Simulation summary

Crystal	Space group	System	Method	Magnetization M [μB/atom]
MnFePtNi$_5$	#123	(100) plane strained biaxially by -1%	PBEsol	1.21